First-principles data

At the PBEsol level, the (110) surface of Li4BaN2 [I41/amd, No. 141] (6.8-Å-thick slab) shows a γ_surf of 1.10 J m⁻². At the PW91 level, the (11-20) surface of In2NP [P3m1, No. 156] (7.8-Å-thick slab) (remark: doubtful: it includes the strain energy of another functional's geometry) shows a γ_surf of 0.38 J m⁻². At the PET-MAD-S 1.6 (machine-learned potential) level, the (11-20) surface of TaNbC [P3m1, No. 156] (7.8-Å-thick slab) shows a γ_surf of 3.58 J m⁻². Experimentally, the (110) surface of GaAs (F-43m) has a surface energy of 0.87 J/m² ((110) face, fracture energy, fracture experiments). According to PET-MAD-S 1.6 (machine-learned potential), the (110) surface of GaAs (gallium monoarsenide) (14.2-Å-thick slab) has a γ_surf of 0.67 J m⁻². According to PET-OMat-S (machine-learned potential), the (11-20) surface of InN (indium mononitride) (5.3-Å-thick slab) has a γ_surf of 1.30 J m⁻². At the PBE level, the (110) surface of AlSb (aluminium antimonide) (8.7-Å-thick slab) (remark: doubtful: it includes the strain energy of another functional's geometry) shows a γ_surf of 0.53 J m⁻². At the PET-MAD-S 1.6 (machine-learned potential) level, the (111) surface of Mg3Bi [Pm-3m] (15.8 Å film) shows a γ_surf of 0.48 J m⁻². At the PBEsol level, the (001) surface of rock-salt zinc monoxide [Fm-3m, No. 225] (14.9-Å-thick slab) shows a γ_surf of 0.75 J m⁻².